According to r²SCAN, indium aluminum phosphide (InAl$_{2}$P$_{3}$) (space group I$\bar{4}$m2, tetragonal) (under uniaxial strain of +3% in the [001] direction) has a mean transverse strain of -0.962 %. At the r²SCAN level, zinc indium tin oxide (ZnIn$_{2}$SnO$_{6}$) (space group R3, rhombohedral) (under uniaxial strain of -1.2% in the [0001] direction) shows a mean transverse strain of 0.284 %.